Calculated properties

compound; symmetry; method; result; measured
Cu4Hf3; No. 139; DFT-r2SCAN; "interband ε_2 at 0.5 eV 30; interband ε_2 at 0.75 eV 24; interband ε_2 at 1 eV 20; interband ε_2 at 1.25 eV 21; interband ε_2 at 1.5 eV 24; interband ε_2 at 2 eV 23"; -
Bi2MgMnS4Cl2; C2/m; DFT-r2SCAN; magnetization M 0.0 μB per atom; -
F5Fr2Mn; No. 123; r2SCAN+U; "E_hull 0.0 meV/atom; density ρ 5.37 g/cm³; formation enthalpy with spin-orbit coupling -2.965 eV per atom"; -
AsPd8V2; No. 71; DFT-r2SCAN; "electric field gradient (EFG) V_zz at vanadium nuclei -2.40 ×10²¹ V/m²; vanadium electric field gradient (EFG) asymmetry parameter 0.37; V quadrupolar coupling magnitude 3.02 MHz; highest-frequency V NQR line 0.638 MHz; electric field gradient (EFG) V_zz at arsenic nuclei 9.90 ×10²¹ V/m²; arsenic electric field gradient (EFG) asymmetry parameter 0.70"; -
C10H28N32O8; P-1; r2SCAN+rVV10; formation energy per atom -0.2 eV per atom; -
Al3FeGe2Ti3; No. 189; DFT-r2SCAN; "electric field gradient (EFG) V_zz at aluminum nuclei -2.28 ×10²¹ V/m²; aluminum electric field gradient (EFG) asymmetry parameter 0.11; Al quadrupolar coupling magnitude 8.08 MHz; highest-frequency Al NQR line 2.42 MHz; electric field gradient (EFG) V_zz at germanium nuclei -2.60 ×10²¹ V/m²; germanium electric field gradient (EFG) asymmetry parameter 0.00"; -
Ca2Ni3PtSb4; No. 115; DFT-r2SCAN; electronic density of states at the Fermi level N(E_F) 0.50 per eV per atom; -
AgCaPd2; No. 123; DFT-r2SCAN; electronic density of states at the Fermi level N(E_F) 0.27 per eV per atom; -
GaS; No. 160; r2SCAN+rVV10; "bulk-to-shear modulus ratio 1.54; longitudinal sound velocity v_L 4.13 km s⁻¹; shear wave velocity 2.44 km s⁻¹; average sound speed v_avg 2.70 km s⁻¹; θ_D 289 K; minimal lattice thermal conductivity (k_min) 0.65 W/(m K)"; GaS (hexagonal, P63/mmc): Debye temperature 215 K
α-BiClO3Se; -; r2SCAN shifted to the HSE06 gap; "refractive index at 589 nm for light polarized along a 2.05; real part of the refractive index for E ∥ b at 589 nm 2.15; refractive index for 589 nm light polarised parallel to the c-axis 2.07"; -
BaSnBi; Cmcm; r2SCAN+rVV10; "volume-specific absorption cross-section σ_abs/V of a small sphere in H₂O (400–700 nm) 14 μm²/μm³; volume-specific absorption cross-section σ_abs/V of a small sphere in H₂O (700–1350 nm) 3.8 μm²/μm³"; -
Ge4In2Sr3; No. 12; DFT-r2SCAN; "average Sr Bader charge 1.36 e; average In Bader charge 0.10 e; average Ge Bader charge -1.07 e"; -